DFT results

[PBE] filled skutterudite EuOs4Sb12: volume per atom = 25 Å³ per atom